Σ = 33 (441) symmetric tilt boundary about the [1-10] axis in fcc Cu by DFT (PBEsol) (remark: the same calculation in r2SCAN missed its lab check; a lower structure may exist; may depend on the cell's size) -> E<sub>GB</sub> 0.881 J m⁻²
adsorbed Si<sub>2</sub>H<sub>6</sub> + adsorbed Cl → adsorbed SiH<sub>3</sub>SiH<sub>2</sub> + adsorbed HCl on Si-terminated NiSi<sub>2</sub>(111) by r2SCAN+rVV10//rev-vdW-DF2 (remark: not checked against measurements) -> reaction energy for separately adsorbed reactants and products 0.64 eV
wurtzite ZnO(0001) surface hydroxylated with 5.6 OH/nm² at bridging sites, butanethiol adsorbed, 1.08 nm² surface unit cell by r2SCAN+rVV10 (remark: includes a rearrangement of the surface; the polar slab has an unscreened field) -> shortest distance from the molecule's S to the surface's Zn 2.54 Å, net Bader charge of the adsorbed molecule 0.05 e
surface reaction N(CH<sub>3</sub>)<sub>2</sub>_ad → CH<sub>3</sub>NCH<sub>2</sub>_ad + H_ad on Si-precovered, Si-terminated C54-TiSi<sub>2</sub>(111) (8.8 Si_ad nm⁻²), 1.36 nm² surface supercell by harmonic transition-state theory on rev-vdW-DF2 (remark: this method missed its lab check on clean surfaces' barriers) -> log10 of the rate constant of the forward reaction in s⁻¹ at 200 °C -1.5, log10 of the rate constant of the forward reaction in s⁻¹ at 300 °C 0.9, log10 of the rate constant of the forward reaction in s⁻¹ at 400 °C 2.6, log10 k<sub>b</sub> (s⁻¹ per site, unit coverages) at 300 °C 5.1
gas-phase dissociative ionization e⁻ + RuMeCl3 → RuCl3⁺ + CH3 + 2 e⁻ by B2GP-PLYP-D3(BJ)//ωB97X-D3(BJ) (remark: not checked against measurements; a ground state's spin is unsure) -> thermodynamic energy threshold E<sub>thr</sub> at 0 K 11.49 eV
N on O's site in amorphous In2O3, at an O site originally bonded to In at 2.17 Å, In at 2.18 Å, In at 2.29 Å, In at 2.37 Å by HSE06 (relaxed in HSE06) (remark: a learned potential made the glass; not checked against measurements, and a related check on crystals missed; one site in one model) -> energy of reaction of ½N<sub>2</sub> with the oxygen vacancy of charge +2 to give a filled site of charge -1 (Fermi level at the bottom of the conduction band, negative if energetically favourable) 3.40 eV
HNEtMe adsorbed on bare cubic TaN(100), distorted, coverage 0.65 per nm², intact by r2SCAN+rVV10 (remark: the thin slab distorts; the surface is metastable, as it has a lower form) -> net Bader charge of the adsorbate 0.01 e, work function change upon adsorption -0.61 eV
ZnInGaO4 in R3m, Na on In's site by DD-RSH-CAM -> closest sodium–oxygen distance, charge state 0 2.20 Å, displacement of Na from the lattice site in charge state 0 0.28 Å, closest sodium–oxygen distance, charge state -1 2.26 Å, displacement of Na from the lattice site in charge state -1 0.11 Å, closest sodium–oxygen distance, charge state -2 2.36 Å, displacement of Na from the lattice site in charge state -2 0.01 Å
the reaction CHCHO* + O* → CCHO* + OH* on Mo(321) by r2SCAN+rVV10//rev-vdW-DF2 (remark: not checked against measurements) -> reaction energy for separately adsorbed reactants and products 0.06 eV
a-In–Ga–Zn–O with cation ratio In:Ga:Zn = 1:2:1, O atom (neighbours Ga at 1.92 Å (which has 4 O), Ga at 1.94 Å (4 O), In at 2.34 Å (5 O), In at 2.39 Å (6 O); 3.1 Å from the defect) at an O vacancy (charge +1; the missing O was bonded to 1 In, 1 Ga and 1 Zn; nearest metals Ga at 2.0 Å, Zn at 2.0 Å, In at 2.9 Å, Ga at 3.1 Å and Ga at 3.2 Å) by LAK on r2SCAN geometries (remark: not checked against measurements; a learned potential made the glass; this form is never the stable one in HSE06) -> ¹⁷O isotropic hyperfine coupling constant -27.7 MHz, ¹⁷O hyperfine principal value (smallest in magnitude) -19.2 MHz, principal value of A(¹⁷O) with the second-largest magnitude -19.4 MHz, largest-magnitude ¹⁷O A-tensor principal component -44.5 MHz
Sn_Ga accompanied by added F near the interface of an a-SiO<sub>2</sub> layer on a-InGaZnO<sub>4</sub> (model #2), z = 3.9 Å into amorphous InGaZnO<sub>4</sub>, with z = 0 at interface 1 by HISS (remark: one site in one model; not checked against measurements) -> energy change on passivation, atoms exchanged with F<sub>2</sub> molecules, Fermi level at midgap of amorphous InGaZnO<sub>4</sub> (negative if exothermic) -1.24 eV, ΔE<sub>pass</sub> for HF → passivated defect + 1/2 H<sub>2</sub>, E<sub>F</sub> at midgap of a-InGaZnO<sub>4</sub> (negative = exothermic) 1.80 eV
amorphous SiO<sub>2</sub> surface with 4.1 OH nm⁻², etch step (*O)2SiF2 + HF(g) → (*O)SiF3 + *OH (HF breaking the Si-O back bond, with a neighbouring group of the surface as the proton's relay; once the site has reacted with 1 HF), Si site with initial d(Si–F) = 1.57, 1.58 Å and d(Si–O) = 1.59, 1.61 Å, 1.45 nm² supercell by transition-state theory on ωB97M-V//r2SCAN+rVV10 (remark: r2SCAN+rVV10 missed its lab check on barriers; a lower path may exist; one patch of a glass that a learned potential made; one site of one small amorphous model; the surface is metastable, as it has a lower form) -> log10 of the gas-surface reaction rate per open site in s⁻¹ at 1 Torr and 25 °C, gas phase as the initial state -22.6, log10 of the gas-surface reaction rate per open site in s⁻¹ at 1 Torr and 250 °C, gas phase as the initial state -11.7, log10 of the gas-surface reaction rate per open site in s⁻¹ at 1 Torr and 600 °C, gas phase as the initial state -5.9, log10 of the rate coefficient in s⁻¹ for crossing the activation barrier from the adsorbed state, 25 °C -21.8, log10 of the rate coefficient in s⁻¹ for crossing the activation barrier from the adsorbed state, 250 °C -7.0, log10 of the rate coefficient in s⁻¹ for crossing the activation barrier from the adsorbed state, 600 °C 0.9
aqueous oxidation of the Si-H bond of Si(OH)-H on an edge of a ten-atom cage cut from silicon and capped with H, as on a (100) face (a cluster model of silicon) by H2O2, extra explicit H2O: 3, etchant: 1 mol/L, reaction type: multistep oxidation by ωB97M-V/C-PCM//B3LYP-D4 (remark: this method missed its lab check; in ωB97M-V/SMD it lies below a neighboring minimum, so is no barrier from that side) -> activation free energy ΔG‡ from the isolated reactants to TS1 at 25 °C (H transfer with formation of the Si-O bond) 72.7 kJ mol⁻¹
interstitial O in amorphous In-Ga-Zn oxide (In:Ga:Zn = 1:4:1), charge -1, with O bonded to Ga at 1.85 Å, Ga at 1.98 Å, Zn at 2.08 Å by DFT (r2SCAN) (remark: a learned potential made the glass; a lower form of another sort isn't counted) -> net charge on that O (Bader partitioning) -1.06 e
wurtzite-type GaN with lanthanum substituted on 16.7% of the cation sites, (0001) film, -2% biaxial strain, one Ga<sub>40</sub>La<sub>8</sub>N<sub>48</sub> SQS, lowest-barrier unconstrained switching path found, 48 f.u. by HSE06 on r2SCAN+rVV10 geometries (remark: not checked against measurements) -> ferroelectric switching energy barrier 67.2 meV per formula unit
F diffusion into the Si-terminated CoSi<sub>2</sub>(111) surface, 4.0 at./nm² of adsorbed F (2 per simulation cell), surface-to-subsurface migration of the weakest-bound atom between its most stable sites, final depth up to 2.58 Å, others as surface spectators by RPBE + harmonic transition-state theory on rescaled rev-vdW-DF2 geometries and vibrations (remark: not checked against measurements; the thin clean slab is slightly more stable with its upper planes slid) -> rate constant at 200 °C expressed as log₁₀(k/s⁻¹) -37.4, rate constant at 300 °C expressed as log₁₀(k/s⁻¹) -28.8, rate constant at 400 °C expressed as log₁₀(k/s⁻¹) -22.7
gas-phase silyl group transfer between Al(CH<sub>3</sub>)<sub>2</sub>Cl and SiH<sub>2</sub>Cl<sub>2</sub> producing Al(SiHCl<sub>2</sub>)(CH<sub>3</sub>)<sub>2</sub> and HCl by transition-state theory with Eckart tunneling on ωB97M-V//ωB97X-D3(BJ) (remark: not checked against measurements) -> log10(k<sub>∞</sub>/k<sub>coll</sub>) at 100 °C -29.0, log10(k<sub>∞</sub>/k<sub>coll</sub>) at 200 °C -24.0, log10(k<sub>∞</sub>/k<sub>coll</sub>) at 300 °C -20.7, log10(k<sub>∞</sub>/k<sub>coll</sub>) at 400 °C -18.3
the gas-phase oxidative addition Ru(tmm)(CO)2 + HI → RuH(tmm)I(CO)2, tmm: trimethylenemethane by ωB97X-D3(BJ) -> entropy change from separated reactants to the transition state on the singlet potential energy surface at 298 K and 1 bar -140.1 J/(mol K), vibrational zero-point component of Δ‡H on the singlet PES referenced to the separated reactants 2.6 kJ mol⁻¹
splitting of surface-bound SiI<sub>2</sub>OC(CH<sub>3</sub>)(CHC(CH<sub>3</sub>)(O)) into surface-bound acac and SiI<sub>2</sub> fragments on the RhSi(011) slab terminated by silicon (structure type MnP, cell edges b < a < c), acac: acetylacetonate by optB88-vdW//rev-vdW-DF2 (remark: the same calculation in rev-vdW-DF2 missed its lab check) -> transition-state energy relative to the adsorbed reactant 1.26 eV
abstraction reaction SiH<sub>2</sub>Cl<sub>2</sub> + NH<sub>2</sub> → SiHCl<sub>2</sub> + NH<sub>3</sub> in the gas phase by ωB97X-D3(BJ) -> molar reaction entropy Δ<sub>r</sub>S at T = 298 K and p = 1 bar 7.5 J/(mol K), change in zero-point energy on reaction 15.0 kJ mol⁻¹
Cu(dmap)2 adsorbed on Al-terminated θ-CuAl2(001) precovered with 1.1 dmap per nm², 1.83 nm² cell, dmap: 1-dimethylamino-2-propoxide by rev-vdW-DF2 (remark: the surface itself rearranges) -> net Bader charge of the adsorbate -2.18 e, adsorption-induced work function change -0.52 eV, ω<sub>max</sub> of the adsorbate (harmonic) 3044 1/cm
4H-CSi, C-C pair (C<sub>i</sub>–C<sub>i</sub>), 4H polytype, charge +1, spin 1/2, about Cs symmetry, nucleus: C with 4 Si at 1.80 to 1.90 Å, 2.8 Å from the atom with the most spin, mean of 2 alike by DD-PBE0 on HSE06 geometries -> isotropic HFCC for ¹³C 17.0 MHz, axial component b of the carbon-13 hyperfine tensor (A∥ = a + 2b) 7.05 MHz, net spin within the atom's Voronoi cell 0.063 electrons
gaseous HI, name: hydrogen iodide by PBE0-D3(BJ)//ωB97X-D3(BJ) (remark: not checked against measurements) -> AIE 10.24 eV, adiabatic EA with the anion optimized to a complex of weakly interacting fragments 0.26 eV, vertical detachment energy of the anion (weakly bound fragments) 2.24 eV
F adatom on free-standing penta-PdS<sub>2</sub> monolayer by dielectric-dependent range-separated hybrid r2SCAN (remark: such values missed their lab check) -> trap level E<sub>t</sub> − E<sub>v</sub> (0/1+) 1.08 eV, trap depth E<sub>c</sub> − E<sub>t</sub> (0/1+) 1.68 eV, vacuum-referenced (+1/0) charge transition level -5.45 eV, trap level E<sub>t</sub> − E<sub>v</sub> (1−/0) 1.67 eV, trap depth E<sub>c</sub> − E<sub>t</sub> (1−/0) 1.09 eV, vacuum-referenced (0/-1) charge transition level -4.86 eV